Crystal, Space group, System, Method, Remark, Result
CdIn4Sb4S, R3m, "(11-20) surface, 9.1 Å film", HSEsol, -, electron affinity χ 3.70 eV
SrCaNi3 (11-20) surface, "P3m1, no. 156", 4.0 Å thick film, PBEsol, -, E_surf 1.08 J m-2
chalcopyrite ZnSiSb2 (1 1 0) surface, -, 10.7 Å thick film, MS1, doubtful: it includes the strain energy of another functional's geometry, E_surf 0.64 J m-2
Cd4S3Te (0 1 0) surface, "Cm, no. 8", 4.2 Å thick film, BLYP, -, theoretical band-gap energy 2.54 eV